Computed values

At the ωB97M-V/SMD//B3LYP-D4 level, the aqueous cleavage of the Si-As bond of Si(OH)3-AsH2 (a cluster model of arsenic-doped silicon) by HF2⁻ (3 further explicit waters, etchant at 1 mol/L, associative path) (remark: this method missed its lab check) shows a Gibbs energy barrier at 25 °C (largest rise from the reactants or any minimum reached first) of 58.2 kJ/mol, a log10 of the Eyring rate per bond in s⁻¹ (25 °C, 1 mol/L of etchant) of 2.6 and a log10 of the second-order Eyring rate constant per bond in L mol⁻¹ s⁻¹ (25 °C, dilute limit) of 2.6.
According to PBE0-D3(BJ)/SMD//B3LYP-D4, the aqueous oxidation of the Si-Si bond of Si(OH)-Si under the dimer of a nine-atom cage cut from Si(100) and capped with H (a cluster model of silicon) by HO2⁻ (reactants plus 3 explicit H2O, etchant conc. 1 M, multistep oxidative route) (remark: this method missed its lab check) has a Gibbs energy barrier at 25 °C (largest rise from the reactants or any minimum reached first) of 39.0 kJ/mol and a log10 of the Eyring rate per bond in s⁻¹ (25 °C, 1 mol/L of etchant) of 6.0.
At the DLPNO-CCSD(T)/CBS//B3LYP-D4 plus ωB97M-V/SMD solvation level, Si-H bond cleavage in Si(GeH3)(OH)2-H (SiGe cluster model) by aqueous HF (3 additional explicit water molecules, 1 M etchant, associative pathway, not the lowest path found) (remark: this method missed its lab check; a structure keeps a stray imaginary mode) shows a Gibbs energy barrier at 25 °C (largest rise from the reactants or any minimum reached first) of 79.9 kJ/mol.
At the PBE0-D3(BJ)/SMD//B3LYP-D4 level, the reaction Si(SiH3)F2-SiH3 + H3PO4 (Si-Si cleavage, aqueous, Si cluster model) (3 additional explicit water molecules, 1 M etchant, associative mechanism) (remark: this method missed its lab check) shows a Gibbs energy barrier at 25 °C (largest rise from the reactants or any minimum reached first) of 87.8 kJ/mol and a log10 of the Eyring rate per bond in s⁻¹ (25 °C, 1 mol/L of etchant) of -2.6.
According to PBE0-D3(BJ)/SMD//B3LYP-D4, neutral Ge–Si bond hydrolysis in GeH(SiH3)2–SiH3 (SiGe cluster model) in water (direct reaction in pure water with 3 more waters included explicitly, no intermediate adduct) (remark: this method missed its lab check; ωB97M-V's barriers for Ge and SiGe are far above those from measured etch rates) has a Gibbs energy barrier at 25 °C (largest rise from the reactants or any minimum reached first) of 192.9 kJ/mol and a log10 of the Eyring rate per bond in s⁻¹ (25 °C, in pure water) of -21.0.
At the ωB97M-V/C-PCM//B3LYP-D4 level, the aqueous oxidation of the Si-H bond of Si(OH)-H on an edge of a ten-atom cage cut from silicon and capped with H, as on a (100) face (a cluster model of silicon) by H2O2 (3 extra explicit H2O, [etchant] = 1 M, multistep oxidation, not the lowest path found) (remark: this method missed its lab check; probably too high, as this functional overestimates saddles with a long O-O bond) shows a Gibbs energy barrier at 25 °C (largest rise from the reactants or any minimum reached first) of 129.3 kJ/mol.
According to ωB97M-V/C-PCM//B3LYP-D4, Ge–Si bond oxidation by aqueous H2O2/HCl in the Ge(SiH3)(OH)2-SiH3 cluster model of SiGe (3 further explicit waters, etchant at 1 mol/L, its parts already together, an alternative to the lowest path found, multistep oxidation) (remark: this method missed its lab check; ωB97M-V's barriers for Ge and SiGe are far above those from measured etch rates) has a Gibbs energy barrier at 25 °C (largest rise from the reactants or any minimum reached first) of 84.7 kJ/mol.
According to ωB97M-V/C-PCM//B3LYP-D4, neutral Si–C bond hydrolysis in Si(NH2)3–CH2SiH3 (SiCN cluster model) in water (3 additional explicit water molecules, pure water, associative mechanism) (remark: this method missed its lab check; probably overstates the barrier, as another protonated group would leave first) has a Gibbs energy barrier at 25 °C (largest rise from the reactants or any minimum reached first, even off the path) of 126.6 kJ/mol and a log10 of the Eyring rate per bond in s⁻¹ (25 °C, in pure water) of -9.4.
At the ωB97M-V/SMD//B3LYP-D4 level, neutral Si–N bond hydrolysis in Si(NH2)3–NHCH3 (SiCN cluster model) in water (3 additional explicit water molecules, pure water, associative mechanism) (remark: this method missed its lab check; ωB97M-V's Si-N barriers are far below those from measured etch rates) shows a Gibbs energy barrier at 25 °C (largest rise from the reactants or any minimum reached first) of 63.3 kJ/mol and a log10 of the Eyring rate per bond in s⁻¹ (25 °C, in pure water) of 1.7.
At the LC-ωPBE-D3(BJ)/SMD//B3LYP-D4 level, the aqueous cleavage of the Ge-Ge bond of Ge(GeH3)F2-GeH3 (a cluster model of germanium) by F⁻ (3 further explicit waters, etchant at 1 mol/L, associative path) (remark: this method missed its lab check; B3LYP-D4 and ωB97M-V disagree, so the saddle may be misplaced; ωB97M-V's barriers for Ge and SiGe are far above those from measured etch rates) shows a Gibbs energy barrier at 25 °C (largest rise from the reactants or any minimum reached first) of 148.3 kJ/mol and a log10 of the Eyring rate per bond in s⁻¹ (25 °C, 1 mol/L of etchant) of -13.2.
According to ωB97M-V/C-PCM//B3LYP-D4, the aqueous oxidation of the Si-Si bond of SiH2-SiH2 in the ring SiH2(SiH2)3 (a cluster model of amorphous silicon) by H2O2 (oxidation by a one-step mechanism, 1 mol dm⁻³ etchant, 3 explicit water molecules added) (remark: this method missed its lab check) has a Gibbs energy barrier at 25 °C (largest rise from the reactants or any minimum reached first) of 125.0 kJ/mol and a log10 of the Eyring rate per bond in s⁻¹ (25 °C, 1 mol/L of etchant) of -9.1.
At the DLPNO-CCSD(T)/CBS//B3LYP-D4 plus ωB97M-V/SMD solvation level, the aqueous Si(OH)3-SiH3 + H3O⁺ reaction (acid hydrolysis of the Si–Si bond in a cluster model of silicon) (3 additional explicit water molecules, 1 M etchant, associative mechanism) (remark: this method missed its lab check; probably too high, as the hydronium must stay beside the bond) shows a Gibbs energy barrier at 25 °C (largest rise from the reactants or any minimum reached first) of 154.0 kJ/mol and a log10 of the Eyring rate per bond in s⁻¹ (25 °C, 1 mol/L of etchant) of -14.2.
According to r²SCAN-D4/SMD//B3LYP-D4, Si–Si bond scission by OH⁻ in water for the silicon model cluster SiH(OH)2–SiH3 (3 additional explicit water molecules, 1 M etchant, associative mechanism) (remark: this method missed its lab check) has a Gibbs energy barrier at 25 °C (largest rise from the reactants or any minimum reached first) of 42.6 kJ/mol and a log10 of the Eyring rate per bond in s⁻¹ (25 °C, 1 mol/L of etchant) of 5.3.
At the DLPNO-CCSD(T)/CBS//B3LYP-D4 plus ωB97M-V/SMD solvation level, the aqueous cleavage of the Si-O bond of Si(OH)3-OSiH3 (a cluster model of SiO2) by water (2 further explicit waters, in pure water, associative path) (remark: this method missed its lab check) shows a Gibbs energy barrier at 25 °C (largest rise from the reactants or any minimum reached first) of 107.0 kJ/mol and a log10 of the Eyring rate per bond in s⁻¹ (25 °C, in pure water) of -6.0.
According to PBE0-D3(BJ)/SMD//B3LYP-D4, Si–H bond scission by HF2⁻(aq) in the SiGe model cluster Si(GeH3)F2–H (3 additional explicit water molecules, 1 M etchant, associative mechanism) (remark: this method missed its lab check) has a Gibbs energy barrier at 25 °C (largest rise from the reactants or any minimum reached first) of 30.6 kJ/mol and a log10 of the Eyring rate per bond in s⁻¹ (25 °C, 1 mol/L of etchant) of 7.4.
At the DLPNO-CCSD(T)/CBS//B3LYP-D4 plus ωB97M-V/SMD solvation level, the aqueous wet-etch step in which water breaks the Si-F bond of the post-halogen-etch silicon model cluster SiH(SiH3)2-F (3 additional explicit water molecules, pure water, associative mechanism) (remark: this method missed its lab check) shows a Gibbs energy barrier at 25 °C (largest rise from the reactants or any minimum reached first) of 86.7 kJ/mol and a log10 of the Eyring rate per bond in s⁻¹ (25 °C, in pure water) of -2.4.